Computed values

r2SCAN+rVV10 predicts that a 2-atom Nb cluster on bare TiN(111), ending in Ti (lowest form found, unreacted with the surface) (remark: this method missed its lab check; the program warned about an electronic state; the slab's magnetism may be an artefact) has an energy gain per atom on clustering of isolated adatoms (positive if clustering is favorable) of 0.38 eV, a reaction energy for cluster(N) → cluster(N−1) + isolated adatom, all adsorbed of 0.75 eV, an energy per atom relative to the bulk metal of 0.99 eV and an average binding energy per atom of the supported cluster, free-atom reference (positive = bound) of 5.78 eV.
DFT-PBEsol gives a 2-atom Cu cluster adsorbed on Si(111) whose top Si atoms each carry one CH3 (most stable configuration found, no reaction with the surface) (remark: the same calculation in r2SCAN+rVV10 missed its lab check; an atom lies within the surface; may include a change of the surface itself; the lowest form lies wholly beneath the top layer; a much lower form may have been missed; the flat form isn't level) an energy gain per atom on clustering of isolated adatoms (positive if clustering is favorable) of 0.02 eV, a reaction energy for cluster(N) → cluster(N−1) + isolated adatom, all adsorbed of 0.04 eV, an energy per atom relative to the bulk metal of 1.44 eV and an average binding energy per atom of the supported cluster, free-atom reference (positive = bound) of 2.64 eV.